Computed values

tetragonal ZrMn$_2$Pd$_9$ in No. 123, Ag$_{\mathrm{Pd}}$ defect (site 4 of 4), 1 in 18; BEEF-vdW; density of states within about 0.4 eV of the Fermi level: 0.616 states/eV per atom; spin polarisation near the Fermi level: 7.24 %; net spin moment of the cell: 16.73 μB; largest spin moment on one atom: 3.909 μB
monoclinic Hf$_2$TiNbSi$_8$ in No. 6; r2SCAN+SOC; density of states within about 0.4 eV of the Fermi level: 0.337 states/eV per atom
CaPt2O4 in P42/mmc, Pb substituting for Pt, 1 in 8; MS-B86bl; density of states within about 0.4 eV of the Fermi level: 0.640 states/eV per atom
Mn3FePt2Ni6 in Pmm2; DFT (r2SCAN); density of states within about 0.4 eV of the Fermi level: 0.533 states/eV per atom; spin polarisation near the Fermi level: -30.69 %; largest spin moment on one atom: 3.847 μB